DFT results

At the r2SCAN level, Hf2Mn12P7 (No. 174) shows a bulk modulus B of 103 GPa.

According to r2SCAN, Sc2MoO6 (No. 136) has an E_form of -3.07 eV per atom.

According to r2SCAN+rVV10, a Pb18ZrTiO22(101) slab (No. 79) (remark: may be polar) has a surface formation energy of 0.71 J m-2.

According to r2SCAN+rVV10, ZnAlSbTe (No. 31) has a ρ_calc of 4.95 g cm⁻³, a decomposition energy ΔEd (compound minus competing phases) of 9 meV per atom and an E_coh per atom of 3.06 eV per atom.

According to r2SCAN, Ca3Si8P14 (No. 14) has a bulk modulus B of 55 GPa.

According to r2SCAN, ordered Hf0.75Zr0.25O2 (No. 1) has an E_form of -3.77 eV per atom.

At the HSE06 level, Sr4GeSiS8 (No. 26) shows a computed Eg (direct) of 3.44 eV.

According to RPA, on RPBE's structures, a Ti3VC4(201) slab (No. 65) (sites: 1) has a hydrogen adsorption energy in the random phase approximation of -0.13 eV.

At the r2SCAN level, a scandium oxide(0001) slab (No. 167) shows a surface formation energy of 1.72 J m-2.

According to DD-r2SCANH with spin-orbit coupling, La2MgO2Se2 (No. 115) has a bandgap difference (lowest direct − fundamental, DD-r2SCANH) of 0.00 eV.

According to HSE06, LiAg7Ta4Nb4O24 (No. 107) has a computed Eg of 2.88 eV.

At the r2SCAN level, the (11-22) surface of K2TeO3 (P-3) (remark: perhaps lowered by a distortion) shows a surface formation energy of 0.30 J m-2.

At the r2SCAN level, a neutral vacancy on the copper sublattice in velikite (Cu2HgSnS4) (copper-rich environment) shows a formation energy of 0.77 eV.

According to r2SCAN+rVV10, Cu2HgSe3 (No. 9) has a bulk modulus B of 70 GPa.

At the r2SCAN level, BaPtP (No. 198) shows a V/N of 23.6 A^3/atom.

At the r2SCAN level, a Mg2ZnTe3(010) slab (No. 9) shows a semi-local DFT electron affinity (EA) of 3.37 eV and a depth of the valence band maximum below the vacuum level in semilocal DFT of 5.94 eV.